Calculated properties

DFT (PBEsol) gives TiTaC2 (Pmm2) a ρ of 9.533 g/cm3, a mean nearest-neighbour distance of 2.222 Å, an a of 2.794 Å, a lattice parameter b of 3.016 Å, a lattice parameter c of 5.225 Å and an average nearest-neighbor distance at the 12-coordinate C site of 2.584 Å. DFT (PBE) gives ZrRu₂N₃ (#139) (on the lattice of ZrNb2N3) a magnetic moment of 0.23 μB per atom.